## reaction Mo(N(CH3)2)3N* + H* → Mo(N(CH3)2)2N* + HN(CH3)2* on Mo/N-terminated β-Mo2N(001)
harmonic transition-state theory on RPBE//rev-vdW-DF2 results
log10 of the forward rate constant in site⁻¹ s⁻¹ at 200 °C and unit coverages: -2.9
log10 of the forward rate constant in site⁻¹ s⁻¹ at 300 °C and unit coverages: -0.1
log10 of the forward rate constant in site⁻¹ s⁻¹ at 400 °C and unit coverages: 1.9
log10 of the reverse reaction rate per site in s⁻¹ at unit coverages and 300 °C: 0.7

## amorphous Si3N4 with 4.3 NH2 and 4.3 NH per nm², reaction [C5H9O2]* + Hf(NMe2)4 → NMe2* + [C5H9O2]Hf(NMe2)3 (Hf(NMe2)4 = tetrakis(dimethylamido)hafnium) at a full inhibitor layer of pivalic acid (bound by tBuCOOH + NH2* → C5H9O2* + NH3; 3.4 per nm²), less one molecule per cell,, 1.16 nm² cell, gas at 10 Pa
transition-state theory on HSE06-D3(BJ)//r2SCAN+rVV10 results
remark: not checked against measurements; from a constrained structure, not a true saddle; its edge-sharing tetrahedra may be unusually reactive; one patch of a glass that a learned potential made; the final products' energy is unknown; the slab has a lower form; with estimated vibrations
lg(r_net / s⁻¹) per site, competing pathways excluded, T = 150 °C: -43.6
lg(r_net / s⁻¹) per site, competing pathways excluded, T = 250 °C: -36.6
lg(r_net / s⁻¹) per site, competing pathways excluded, T = 350 °C: -31.8

## low quartz (silicon dioxide), Fe substituting for Si, charge +1, spin 3/2, about C2 symmetry, nucleus: Si with 4 O at 1.59 to 1.66 Å, 3.21 Å from the atom with the most spin, mean of 2 alike
r2SCAN on HSE06 geometries results
Voronoi spin population of the atom: 0.015 electrons

## polar orthorhombic (Pca21) Hf0.5Zr0.5O2 with Ce on 3.12% of the cation sites, stress-free, one quasi-random Zr16Hf15CeO64 cell
DFT-HSE06 results
remark: not checked against measurements
bulk modulus (Voigt–Reuss–Hill average): 214 GPa
VRH shear modulus: 111 GPa

## low-density a-InGaZnO₄ model with ρ = 5.24 g·cm⁻³, O atom (bonded to 1 In, 1 Ga and 1 Zn; to 1 In and 2 Ga without the defect; 3.10 Å from the defect) at an O vacancy holding two H (charge +2; as one H on metal and a hydroxyl; the missing O was bonded to 2 Ga and 1 Zn; nearest metals Ga at 1.7 Å, Ga at 1.9 Å, In at 4.0 Å, Ga at 4.0 Å and Zn at 4.2 Å)
HSE06 on r2SCAN geometries results
remark: such values missed their lab check; a learned potential made the glass
¹⁷O quadrupole coupling C_Q (eQV_zz/h): -4.07 MHz

## gas-phase reaction LaCl2(NHMe) → LaCl2 + NHMe
r2SCAN-D4//PBE0-D3(BJ) results
remark: not checked against measurements
BDE_298: 366.3 kJ/mol

## N impurity at the Σ7 (213̄0)[0001] symmetric tilt grain boundary in hexagonal close-packed Ru, solute coverage of one atom per 0.61 nm²
DFT-r2SCAN results
remark: only its sign was checked against measurements; a lower, rearranged form isn't counted; the host has moments that may be an artifact
Rice-Wang embrittlement energy per solute atom, signed negative for embrittlers and positive for cohesion enhancers, solute at its lowest-energy site on either fracture surface: -0.97 eV
Δ(2γ_int), solute at its most stable site on either fracture surface: -0.25 J/m^2

## Al₃Lu in Pm3̄m, Al lattice sites left vacant at random, Al-site fraction 8%, overall site fraction 5.8/100
DFT-PBEsol results
theoretical density: 5.77 g/cm3
volume change relative to the perfect crystal with the same number of lattice sites (uncertainty at least 0.5 percentage points): -0.5 %

## bare (100) face of TiN, reaction MoOCl4 → MoOCl3* + Cl* at a full inhibitor layer of acetylacetone (enol) (bound by Hacac → C5H7O2* + ½ H2; 3.4 per nm²), lateral cell area: 1.78 nm²
rev-vdW-DF2//r2SCAN+rVV10 results
remark: not checked against measurements; its electronic state is in doubt
saddle-point energy relative to the isolated reactants: -0.53 eV
shift of the transition-state energy by the inhibitor, inhibited less uninhibited surface, each at its best site: 3.93 eV

## heavily molybdenum-doped β-Ga₂O₃ (C2/m) with dopants occupying 4.17% of the gallium sites (1.6×10²¹ atoms/cm³), periodic supercell, dopant charge state q = 0, site next to 6 O, undoped r2SCAN cell parameters, SOC not included
HSE06 on r2SCAN geometries results
remark: not checked against measurements
mean energy of the minority-spin Mo d level in the conduction band (above the valence band edge): 6.87 eV
bottom of the minority-spin Mo d level in the conduction band (above the valence band edge): 6.55 eV
top of the minority-spin Mo d level in the conduction band (above the valence band edge): 7.16 eV
occupancy f of the Mo-d level in the CB (minority spin): 0.0 %
share on Mo of the minority-spin Mo d level in the conduction band: 65 %

## ruthenium aluminide in Pm3̄m, [110] tensile deformation with full transverse and shear relaxation
DFT-r2SCAN results
remark: run without spin, though a magnetic state lies lower at the highest stress
ρv² of the slowest elastic wave at 15% elongation: 36.9 GPa

## aluminum nitride, Cl substituting for N, charge state +2, free-carrier scattering neglected, defect concentration 1 × 10²⁰ cm⁻³
PBEsol (partly with r2SCAN force constants) + T-matrix and Boltzmann transport results
remark: the same calculation in r2SCAN missed its lab check on dopants that give free carriers; the defect's scattering is probably a little low
average phonon-defect relaxation rate 1/τ at 2 THz, force-constant change only: 0.25 ns⁻¹
average phonon-defect relaxation rate 1/τ at 3 THz, force-constant change only: 1.6 ns⁻¹
average phonon-defect relaxation rate 1/τ at 4 THz, force-constant change only: 8.4 ns⁻¹
average phonon-defect relaxation rate 1/τ at 6 THz, force-constant change only: 140 ns⁻¹
average phonon-defect relaxation rate 1/τ at 8 THz, force-constant change only: 140 ns⁻¹
average phonon-defect relaxation rate 1/τ at 12 THz, force-constant change only: 110 ns⁻¹

## polar orthorhombic (Pca21) ZrO₂ with Sc on 12.5% of the cation sites and Ta on 12.5% of the cation sites, cell and ions relaxed to zero stress, single Zr₂₄Sc₄Ta₄O₆₄ SQS cell, single-domain state, 1 along the long axis, 3 along P measured from the fluorite phase
DFT (LDA) results
remark: not checked against measurements
piezoelectric charge coefficient (d33): -3.2 pm/V
piezoelectric charge coefficient (d31): -1.7 pm/V
piezoelectric charge coefficient (d32): -2.6 pm/V
piezoelectric charge coefficient (d15): -2.7 pm/V
piezoelectric charge coefficient (d24): 8.8 pm/V
clamped-film piezoelectric coefficient d33,f along c: -4.64 pm/V

## rutile SnO2 in P42/mnm, F on O's site, charge +1
DFT-r2SCAN results
smallest eigenvalue of the on-site force-constant matrix of F: 3.1 eV/Å²
intermediate principal value of the onsite force-constant tensor Φ_ii of the fluorine atom: 6.4 eV/Å²
maximum principal value of the onsite force-constant tensor Φ_ii of the fluorine atom: 11.7 eV/Å²

## Ta(HBr)(NH)Br₃* dissociation into Ta(NH)Br₃* + HBr* on the nitrogen-terminated (101̄1) surface of ε-TaN
rev-vdW-DF2 results
length of the breaking Ta-Br bond in the transition state: 3.64 angstrom
imaginary frequency of the transition state (magnitude, rigid slab): 28 cm^-1
net QTAIM charge on the adsorbate in the transition state: -1.10 e
zero-point vibrational energy correction to the forward reaction barrier: 0.02 eV

## free-standing (100) slab of antipolar orthorhombic (Pbca) ZrO₂ with 6 cation layers, hkl in the 10.1 × 5.3 × 5.1 Å cell setting, 2×1 surface supercell, pristine surfaces
r2SCAN+rVV10 results
remark: this method missed its lab check
bulk-referenced out-of-plane strain between cation planes 1 and 2 (labeled from the surface, two-face average): 2.9 %
bulk-referenced out-of-plane strain between cation planes 2 and 3 (labeled from the surface, two-face average): 0.0 %
bulk-referenced out-of-plane strain between cation planes 3 and 4 (labeled from the surface, two-face average): 0.2 %